## Ba2Ca2SiGeSe8 in Pm
r²SCAN+rVV10 results
remark: doubtful: it includes the strain energy of another functional's geometry
energy of formation: -1.6 eV/atom

## BaSrTe$_{2}$ in #160
PBEsol+D3(BJ) results
remark: doubtful: it includes the strain energy of another functional's geometry
energy of formation: -1.7 eV/atom